orthorhombic barium hafnium titanium oxide Ba$_3$HfTi$_2$O$_9$ [Amm2] by DFT (PBEsol) -> ε$_s$ 42.7
monoclinic yttrium scandium aluminum nitride YSc$_3$Al$_2$N$_6$ [C2/m], neutral N vacancy (next to 1 Al, 3 Sc and 2 Y), 36-atom cell, from the pure elements by HSE06 hybrid DFT (remark: doubtful: it includes the strain energy of another functional's geometry) -> formation energy 3.76 eV
Ca2Ir2GaSi [P4mm], neutral Si-on-Ga antisite, 24-atom cell, from the pure elements by optB88-vdW (remark: doubtful: it includes the strain energy of another functional's geometry) -> formation energy -0.45 eV
hexagonal americium chloride AmCl$_3$ [P6$_3$/m], (0001) face, 8.2 Å film by LDA+U -> VBM depth below vacuum 7.27 eV
AuSbTe [C2/c], (110) surface, 4.2 Å film by r2SCAN meta-GGA -> E$_{surf}$ 0.14 J/m²
trigonal barium copper selenide BaCu$_2$Se$_2$ [P$\bar{3}$m1], (11$\bar{2}$0) face, 10.4 Å film by MS-B86bl -> VBM depth below vacuum 3.18 eV
tetragonal scandium tin telluride ScSnTe [P4/nmm], (101) face, 11.1 Å film by MGGAC (remark: doubtful) -> near-Fermi-level density of states (DOS, window half-width ≈ 0.2 eV) 0.228 states/eV per atom
GaAlAs2 [P-3m1], (11-20) surface, 7.5 Å film by r²SCAN+rVV10+SOC -> near-Fermi-level density of states (DOS, window half-width ≈ 0.2 eV) 0.359 states/eV per atom